{"formula": "PbMg2Se2Te", "sg": "Immm", "case": "+2.25% uniaxial deformation along [001], cell otherwise fixed", "xc": "GLLB-SC", "m_e* [m0]": 0.37}
{"formula": "CsInBiH", "sg": "P3m1", "case": "+1% (0001) biaxial strain", "xc": "r2SCAN", "volume per atom [Å³ per atom]": 34.0}